r2SCAN meta-GGA predicts that SnHfO₄ (Pmma) has a net spin moment of 0.00 μB/atom. HSE06 hybrid DFT predicts that SnZr₂PbSe₂S₄ (Pmn2₁) has a calculated smallest direct gap of 1.39 eV. r2SCAN meta-GGA predicts that AlFeNi₂ (Fm3̄m) (elements: metals) has a formation energy of the most stable exchange antisite pair of 0.17 eV. r²SCAN+U+rVV10 gives VTaO₅ (P4/n) a ΔHf of -2.73 eV atom⁻¹. HSE06 hybrid DFT gives Cu3Be2Ga3Te8 (P-4) a calculated band gap of 1.60 eV. r²SCAN+U gives Ti₄Li₇O₁₂ (P2/m) a ΔHf of -2.77 eV atom⁻¹. r²SCAN+U gives FeYBa₂O₅ (P2₁/c) a surface oxygen vacancy formation energy of 4.87 eV. r2SCAN meta-GGA gives the (111) face of Ga₂Ni₁₂FeSb (I4/mmm) a γ_surf of 1.79 J/m². the study of adsorption in HSE06+D4 (starting from r²SCAN's structures) gives the (001) face of Cu₄₇PdGe₆ (P1) a HSE06-D4 adsorption energy of CO of -0.75 eV. r2SCAN meta-GGA predicts that C15 Co₂Hf (Fd3̄m) has a volumetric mass density of 12.03 g/cm3, a decomposition energy (negative if stable) of 22 meV/atom, a cohesive energy of the solid of 5.55 eV atom⁻¹ and a density of states at the Fermi level of 0.43 per eV per atom. r2SCAN meta-GGA predicts that Ni₁₅Sc₁₆ (Pm) (no spin) has an atomic volume of 16.7 Å³ per atom. HSE06 hybrid DFT predicts that Ga4SeS3 (P63/mmc) has a calculated smallest direct gap of 2.79 eV, a calculated SOC-corrected band gap of 2.76 eV, a volumetric mass density of 3.73 g/cm3 and a decomposition energy (negative if stable) of 4 meV/atom. r2SCAN meta-GGA predicts that the (101) surface of AuReN2 (P42/mmc) has a work function φ of 5.28 eV. r2SCAN meta-GGA gives GeO2 (C2/m) a ΔHf of -1.74 eV atom⁻¹. Experimentally, GeO2 (hexagonal, P3121) has a formation enthalpy of -551 kJ/mol, or -1.904 eV/atom (298 K). PBE0 predicts that BiCa₁₆Si₇O₃₁F (P1) has a ΔHf of -3.07 eV atom⁻¹. r2SCAN meta-GGA gives SrRb₃IO₆ (C2/m) a volumetric mass density of 4.46 g/cm3 and a cohesive energy of the solid of 3.60 eV atom⁻¹.